Formula & Symmetry & Functional & Result \\
\hline
triclinic CsNH$_{2}$ & P1, #1 & r2SCAN meta-GGA & DOS effective mass m$_{d}$* of the conduction band 0.42 mₑ; conduction-band effective DOS at 300 K 6.9e+18 per cm³; energy separation between the two lowest conduction bands 2.24 eV; m$_{h}$ 2.3 mₑ; hole DOS effective mass 4.4 mₑ; effective density of states in the valence band at 300 K 2.4e+20 per cm³ \\
trigonal Mn$_{2}$NiSb$_{6}$ & P$\bar{3}$1m, #162 & r2SCAN meta-GGA & Ni quadrupolar coupling constant C$_{Q}$ (absolute value) 11.4 MHz; highest Ni NQR frequency 5.68 MHz; electric field gradient V$_{zz}$ at Sb 15.9 ×10²¹ V/m²; EFG asymmetry (Sb) 0.31; Sb quadrupolar coupling constant C$_{Q}$ (absolute value) 209 MHz; highest Sb NQR frequency 61.5 MHz \\
tetragonal LaCo$_{9}$Si$_{4}$ & I4/mcm, #140 & r2SCAN meta-GGA & silicon 3p occupation number per atom 3.1; occupied Si 3p band centre relative to E$_{F}$ -4.30 eV \\
tetragonal Zr$_{5}$Co$_{4}$Ru & P4/mmm, #123 & r2SCAN meta-GGA & ρλ figure of merit along the worst transport axis 19.6 ×10⁻¹⁶ Ω m²; current spin polarization 38 % \\
monoclinic NaSm$_{3}$Ti$_{2}$Sb$_{2}$O$_{14}$ & C2/m, #12 & r2SCAN meta-GGA & minimum titanium–oxygen bond distance d$_{min}$ 1.94 Å; minimum antimony–oxygen bond distance d$_{min}$ 1.96 Å; minimum samarium–oxygen bond distance d$_{min}$ 2.22 Å; minimum sodium–oxygen bond distance d$_{min}$ 2.25 Å \\
orthorhombic LaYAl$_{2}$ & Imm2, #44 & r2SCAN meta-GGA & mean Bader charge on lanthanum atoms 0.94 e; mean Bader charge on yttrium atoms 1.31 e; mean Bader charge on aluminum atoms -1.13 e \\
orthorhombic ScMgZr$_{6}$ & Amm2, #38 & r2SCAN meta-GGA & bare Drude plasma energy 2.20 eV; unscreened plasma energy (minimum over polarisation directions) 2.00 eV; lowest plasmon energy 14.49 eV; localized surface plasmon resonance quality factor −ε$_{1}$/ε$_{2}$ at 633 nm 0.03; absorptance averaged over the solar spectrum in the opaque limit 38 %; fraction of daylight transmitted by a 10-nm-thick film 19 % \\
Cd2SnSiAs4 & I-4 & r2SCAN+rVV10 & shear modulus 29.2 GPa; modulus of elasticity in tension 76.0 GPa; Poisson's ratio 0.30; density 5.41 g cm⁻³; bulk modulus 63.7 GPa; elastic anisotropy index Aᵁ 0.73 \\
CuMgInTe3 & Cm & r2SCAN+rVV10 & bulk modulus K 46 GPa \\
triclinic Na(H$_{2}$SO$_{4}$)$_{3}$(HSO$_{4}$) & P1, #1 & r2SCAN+rVV10 & splitting of the top two valence bands 0.06 eV \\
tetragonal SrMgPt$_{2}$Ga & I$\bar{4}$m2, #119 & r2SCAN meta-GGA & Re(ε) at 633 nm -4.7; ε$_{2}$ at 633 nm 12 \\
orthorhombic iron disilicide & - & r2SCAN with spin–orbit coupling & spin-orbit-induced spin splitting in the valence band 0.00 meV; coefficient α of the SOC-induced valence-band spin splitting 0.00 eV Å; conduction-electron spin splitting 0.00 meV; CB spin-splitting coefficient α 0.00 eV Å \\
monoclinic MnVP$_{2}$O$_{7}$ & C2, #5 & r2SCAN+U & mean Bader charge on manganese atoms 1.61 e; mean Bader charge on vanadium atoms 1.60 e; mean Bader charge on phosphorus atoms 3.90 e; mean Bader charge on oxygen atoms -1.57 e \\
cubic TaRuIrZn & F$\bar{4}$3m, #216 & r2SCAN meta-GGA & volume per atom 14.6 A^3/atom \\
orthorhombic Gd$_{3}$Ir & Pnma, #62 & r2SCAN meta-GGA & DOS at E$_{F}$ with SOC 0.81 per eV per atom \\
hexagonal La$_{6}$MnTe$_{2}$ & P$\bar{6}$2m, #189 & r2SCAN+rVV10 & mean Bader charge on lanthanum atoms 0.77 e; mean Bader charge on manganese atoms -1.49 e; mean Bader charge on tellurium atoms -1.56 e \\
monoclinic C$_{5}$H$_{13}$NO & P2$_{1}$/c, #14 & r2SCAN+rVV10 & minimum hydrogen–oxygen bond distance d$_{min}$ 0.99 Å; minimum hydrogen–nitrogen bond distance d$_{min}$ 1.02 Å; minimum carbon–hydrogen bond distance d$_{min}$ 1.09 Å \\
tetragonal CaY$_{2}$F$_{8}$ & P4/mmm, #123 & r2SCAN meta-GGA & effective mass of conduction electrons within the a–b plane 1.9 mₑ; electron mass parallel to the c-axis 4.7 mₑ \\
tetragonal SrNi$_{4}$Zn$_{8}$ & I4/mmm, #139 & r2SCAN meta-GGA & Ni quadrupolar coupling constant C$_{Q}$ (absolute value) 13.9 MHz; highest Ni NQR frequency 6.95 MHz \\
monoclinic SrAs$_{2}$ & P2$_{1}$/m, #11 & r2SCAN+rVV10 & elastic stiffness C11 82.9 GPa; elastic stiffness C12 37.0 GPa; elastic stiffness C13 31.7 GPa; elastic stiffness C22 96.9 GPa; elastic stiffness C23 32.6 GPa; elastic stiffness C33 64.5 GPa \\
hexagonal SrAuBi & P6$_{3}$mc, #186 & r2SCAN+rVV10 & DOS at E$_{F}$ with SOC 0.03 per eV per atom \\
monoclinic Na$_{2}$PbNpCl$_{8}$ & P2/m, #10 & r2SCAN+rVV10 & effective density of states in the valence band at 300 K 1.8e+20 per cm³; energy separation to the next valence band of the same spin 0.39 eV; energy offset to the valence-band maximum of the other spin channel 0.01 eV \\
orthorhombic Ag$_{4}$GeTe$_{4}$ & Cmcm, #63 & r2SCAN+rVV10 & density of states at the Fermi level 0.054 per eV per atom \\
monoclinic YBi$_{3}$Cr$_{4}$O$_{12}$ & Pm, #6 & r2SCAN+U & volume per atom 11.5 A^3/atom \\